Computed values

r²SCAN run on La4Mg3Pd (P4/mmm, #123) finished: mean Bader charge (La) = 0.84 e, mean Bader charge (Mg) = -0.55 e, mean Bader charge (Pd) = -1.69 e
r²SCAN run on Zr4CuSb7 (P4bm, #100) finished: mean Bader charge (Zr) = 1.46 e, mean Bader charge (Cu) = -0.32 e, mean Bader charge (Sb) = -0.79 e
r²SCAN run on SrAu4Al2 (I4/mmm, #139) finished: mean Bader charge (Sr) = 1.42 e, mean Bader charge (Au) = -1.02 e, mean Bader charge (Al) = 1.34 e
r²SCAN run on Na2LiSc3Se6 (C2/m, #12) finished: mean Bader charge (Na) = 0.86 e, mean Bader charge (Li) = 0.92 e, mean Bader charge (Sc) = 1.82 e, mean Bader charge (Se) = -1.35 e
r²SCAN run on CaYZn2Al2 (P-3m1, #164) finished: mean Bader charge (Ca) = 1.38 e, mean Bader charge (Y) = 1.50 e, mean Bader charge (Zn) = -1.36 e, mean Bader charge (Al) = -0.08 e
r²SCAN+rVV10 run on K4InCl5 (C2/m) finished: mean Bader charge (K) = 0.85 e, mean Bader charge (In) = 0.77 e, mean Bader charge (Cl) = -0.83 e
r²SCAN run on Ag5Au4Sn (C2/m, #12) finished: mean Bader charge (Ag) = 0.11 e, mean Bader charge (Au) = -0.27 e, mean Bader charge (Sn) = 0.51 e
r²SCAN+rVV10 run on Y5NiBi2 (Pnma) finished: mean Bader charge (Y) = 1.35 e, mean Bader charge (Ni) = -2.72 e, mean Bader charge (Bi) = -2.01 e
r²SCAN run on K6Hg3F14 (P3, #143) finished: mean Bader charge (K) = 0.90 e, mean Bader charge (Hg) = 1.40 e, mean Bader charge (F) = -0.69 e
r²SCAN+U run on MnVF5 (Immm, #71) finished: mean Bader charge (Mn) = 1.69 e, mean Bader charge (V) = 2.15 e, mean Bader charge (F) = -0.77 e
r²SCAN run on SrCu4Al6 (P-6m2) finished: mean Bader charge (Sr) = 1.28 e, mean Bader charge (Cu) = -2.05 e, mean Bader charge (Al) = 1.15 e
r²SCAN+U run on K4TlNp3O12 (Im-3m, #229) finished: mean Bader charge (K) = 0.87 e, mean Bader charge (Tl) = 1.31 e, mean Bader charge (Np) = 2.81 e, mean Bader charge (O) = -1.10 e
r²SCAN run on LaPdSn3 (I4mm, #107) finished: mean Bader charge (La) = 1.52 e, mean Bader charge (Pd) = -0.94 e, mean Bader charge (Sn) = -0.19 e
r²SCAN run on EuAg4Sb2 (R-3m, #166) finished: mean Bader charge (Eu) = 1.34 e, mean Bader charge (Ag) = -0.04 e, mean Bader charge (Sb) = -0.59 e
r²SCAN+rVV10 run on GdTe2 (P4/nmm, #129) finished: mean Bader charge (Gd) = 1.72 e, mean Bader charge (Te) = -0.86 e
r²SCAN run on Ta (P63/mmc, #194) finished: mean Bader charge (Ta) = 0.00 e
r²SCAN run on LiSrLaS3 (Pnma) finished: mean Bader charge (Li) = 0.87 e, mean Bader charge (Sr) = 1.55 e, mean Bader charge (La) = 1.93 e, mean Bader charge (S) = -1.45 e
r²SCAN+rVV10 run on Rb3Na2AuP2 (P63/mmc, #194) finished: mean Bader charge (Rb) = 0.70 e, mean Bader charge (Na) = 0.79 e, mean Bader charge (Au) = -0.69 e, mean Bader charge (P) = -1.50 e
r²SCAN run on Pd8PtTe2 (C2/m, #12) finished: mean Bader charge (Pd) = -0.06 e, mean Bader charge (Pt) = -0.27 e, mean Bader charge (Te) = 0.37 e
r²SCAN run on MgO (Pm-3m) finished: mean Bader charge (Mg) = 1.73 e, mean Bader charge (O) = -1.73 e
r²SCAN run on SrCa6O(PO4)4 (R-3m) finished: mean Bader charge (Sr) = 1.75 e, mean Bader charge (Ca) = 1.63 e, mean Bader charge (P) = 3.87 e, mean Bader charge (O) = -1.59 e
r²SCAN run on ZrPdAuAl (P63mc, #186) finished: mean Bader charge (Zr) = 1.79 e, mean Bader charge (Pd) = -1.57 e, mean Bader charge (Au) = -1.88 e, mean Bader charge (Al) = 1.66 e
r²SCAN+rVV10 run on Ag2SnSe3 (Fdd2) finished: mean Bader charge (Ag) = 0.31 e, mean Bader charge (Sn) = 1.24 e, mean Bader charge (Se) = -0.62 e
r²SCAN+rVV10 run on TlOsH2Br8 (C2/m, #12) finished: mean Bader charge (Tl) = 0.74 e, mean Bader charge (Os) = 1.25 e, mean Bader charge (H) = 0.21 e, mean Bader charge (Br) = -0.30 e